DFT results

SrBr₂·6H₂O (P321) | r²SCAN and r²SCAN+rVV10 | static dielectric constant ε0 6
silver scandium oxide (AgScO₂) (P6₃/mmc) | r2SCAN | static dielectric constant ε0 12
ordered MgSe₀.₂S₀.₈ (I4/mmm) | r2SCAN | static dielectric constant ε0 16
Ce₂Si₂O₇ (P2₁/c) | r²SCAN+U and HSE06 | static dielectric constant ε0 13
MgCrF6 (R-3) | PBEsol+U | static dielectric constant ε0 6
Cu₃VSeS₃ (R3m) | r2SCAN | static dielectric constant ε0 7
TlC₃H₂S (P1̄) | r2SCAN | static dielectric constant ε0 14
strontium scandium niobium oxide (Sr₂ScNbO₆) (C2/m) | r2SCAN | static dielectric constant ε0 41
NiAs-type MnSe | r²SCAN and HSE06 | static dielectric constant ε0 22; vs experiment: MnSe (α, Fm-3m): static permittivity 22.6 (infrared reflectivity dispersion analysis)
V₆O₅F₁₉ (Cm) | r²SCAN+U+rVV10 and HSE06 | static dielectric constant ε0 15
SrSn(PO₄)₂ (C2/c) | r2SCAN | static dielectric constant ε0 8
alunite (KAl₃(SO₄)₂(OH)₆) | r2SCAN | static dielectric constant ε0 6